Computed values

- MnAu2Al [P4/mmm], Re substituting for Mn, 1 in 8: optB86b-vdW (remark: not the ground state; doubtful: it includes the strain energy of another functional's geometry) substitutional energy 1.43 eV
- HfZr4Zn3 [No. 123], Ta_Zr center (next to 4 Hf, 4 Zn and 4 Zr), substitution level 1/16: HSE (remark: doubtful: it includes the strain energy of another functional's geometry) substitutional energy 0.77 eV
- 2H-MoS2 [P63/mmc], Li substituting for Mo, 1 in 8: PET-OMat-S (machine-learned potential) (remark: doubtful: it includes the strain energy of another functional's geometry) substitutional energy 3.94 eV
- CdZn5S2Se4 [No. 156], P_Se center (site 1 of 4), substitution level 1/12: GGA-PBEsol substitutional energy 1.86 eV
- Mg2PbMnO6 [No. 146], In_Mg center (site 1 of 2), substitution level 1/8: GGA-PBEsol substitutional energy 2.47 eV
- Zr2N [I41/amd], O substituting for N, 1 in 10: HSE (remark: doubtful: it includes the strain energy of another functional's geometry) substitutional energy -1.43 eV
- BaCa2Mg [C2/m], Y substituting for Ba, 1 in 8: r²SCAN substitutional energy 0.18 eV
- HfSn3S2Se6 [No. 10], Te_S center, substitution level 1/4: rVV10 substitutional energy 0.77 eV
- NaCl-type HfC, Li_Hf center, substitution level 1/16: r2SCAN-L substitutional energy 5.78 eV
- BaBi2O6 [Fddd], W substituting for Bi, 1 in 8: SCAN+rVV10 (remark: doubtful: it includes the strain energy of another functional's geometry) substitutional energy -5.67 eV
- SrYCuSeTe2 [No. 63], Hg_Cu center, substitution level 1/6: r²SCAN substitutional energy 1.39 eV
- YCuBC [P4/nmm], Ni substituting for Cu, 1 in 8: HSE substitutional energy -0.55 eV
- Zr4CoP [P4/mcc], Al substituting for Co, 1 in 4: LDA (remark: doubtful: it includes the strain energy of another functional's geometry) substitutional energy 0.01 eV
- orthorhombic Cu2GeSe3, Bi_Se center (next to 3 Cu and 1 Ge), substitution level 1/15: HSE substitutional energy 2.12 eV
- Cu3Sn [No. 194], Ca_Sn center, substitution level 1/6: PET-OMat-S (machine-learned potential) substitutional energy -0.07 eV
- CdAs2 [No. 98], Ir_Cd center, substitution level 1/8: LDA (remark: doubtful: it includes the strain energy of another functional's geometry) substitutional energy 1.88 eV